At the SCAN level, a sheet of WS3 (space group P4/ncc) (1 layer) shows a conduction band minimum below the vacuum level of 4.76 eV.

According to vdW-DF-C09, a two-dimensional crystal of ordered InSe<sub>0.5</sub>S<sub>0.5</sub> (space group P3m1) (4 layers) (remark: doubtful) has a conduction band minimum below the vacuum level of 4.68 eV.

At the PW91 level, the (100) surface plane of ordered Ga<sub>0.4</sub>Al<sub>0.6</sub>P<sub>0.6</sub>As<sub>0.4</sub> (space group Imm2) (7.9 Å film) shows a conduction band minimum below the vacuum level of 4.16 eV.

According to revPBE, the (010) surface plane of ordered PbSe<sub>0.4</sub>Te<sub>0.6</sub> (space group C2/m) (12.6 Å film) has a conduction band minimum below the vacuum level of 3.33 eV.

At the r2SCAN level, the (110) surface plane of ZrGeTe<sub>4</sub> (space group Cmc2<sub>1</sub>) (3.8 Å film) shows a conduction band minimum below the vacuum level of 3.93 eV.

According to LDA, the (110) surface of fluorite CdF2 (space group Fm-3m) (7.5 Å film) has a conduction band minimum below the vacuum level of 4.79 eV. When CdF2 (fluorite, Fm-3m) is measured, the electron affinity is 4 eV (single crystal, photoemission yield).

At the PBE level, the (100) surface plane of ordered PbSe<sub>0.6</sub>Te<sub>0.4</sub> (space group C2/m) (19.4 Å film) shows a conduction band minimum below the vacuum level of 4.10 eV.

At the PBE+D3(BJ) level, a two-dimensional crystal of platinum disulphide (space group P-3m1) (1 layer) shows a conduction band minimum below the vacuum level of 4.58 eV.